Simulation summary

Sn$_9$Si (R3m), (0001) in-plane biaxial strain of +2%; DFT (LDA); computed band gap 0.00 eV
Rb4KH5 (R-3m), under biaxial strain of -2% in the (0001) plane; AM05; computed band gap 2.82 eV